First-principles data

Formula, Space group, System, Method, Result
Ti₃Ru₂Cu, I4/mmm, "I4/mmm configuration, 67% heteroatomic pairs", GGA-PBEsol, density of states within about 0.4 eV of the Fermi energy 0.695 states/eV per atom; energy relative to the P4/mmm ordering 19.13 meV atom⁻¹
VWS₃Se, P3m1, -, r2SCAN+D3(BJ)+SOC, density of states within about 0.4 eV of the Fermi energy 0.190 states/eV per atom; maximum local spin moment 1.013 μB; largest absolute orbital contribution to an atom's magnetic moment 0.007 μB